Formula; Space group; Case; Method; Remark; Density of states within about 0.4 eV of the Fermi level [states/eV per atom]; Spin polarisation near the Fermi level [%]; Net spin moment of the cell [μB]; Largest spin moment on one atom [μB]
calcium ruthenium oxide (Ca₂Ru₂O₇); Imma; neutral Ru vacancy (site 1 of 2), calculated in a cell of 44 atoms; r2SCAN meta-GGA; doubtful; 0.337; 39.48; 8.005; 1.690